With DD-PBE0 on HSE06 geometries, we obtain for N on O's site next to Ta on Hf's site in HfZrO4 (space group Pc) (polar orthorhombic phase, Hf and Zr in alternate (001) planes, charge -1, spin 1/2, on the O site with 2 Hf and 2 Zr at a mean 2.19 Å, about C1 symmetry, nucleus: Zr with 6 O at 2.07 to 2.28 Å and 1 N at 2.09 Å, 3.42 Å from the atom with the most spin) (remark: not checked against measurements) a ⁹¹Zr nuclear quadrupole coupling constant (NQCC) of 28.6 MHz. With r2SCAN on HSE06 geometries, we obtain for an oxygen divacancy in zircon-type ZrSiO₄ (charge -1, spin 1/2, about C2 symmetry, nucleus: Zr with 6 O at 2.23 to 2.32 Å, with the most spin) (remark: not checked against measurements; this charge is never the stable one) a ⁹¹Zr nuclear quadrupole coupling constant (NQCC) of -20.7 MHz. With PBEsol on HSE06 geometries, we obtain for a pair made of a C dopant on an O site and an Y dopant on a Zr site in m-zirconium(IV) oxide (charge 0, spin 1/2, on the O site with 3 Zr at a mean 2.09 Å, about C1 symmetry, nucleus: Zr with 7 O at 2.04 to 2.28 Å, 3.17 Å from the atom with the most spin) a ⁹¹Zr nuclear quadrupole coupling constant (NQCC) of -29.4 MHz and a net unpaired spin inside the atomic Voronoi polyhedron of 0.015 electrons.